First-principles data

[DFT (r2SCAN)] AlGaMgS3Te (P1) (remark: doubtful): hole mass (harmonic mean over directions) = 1.369 m_e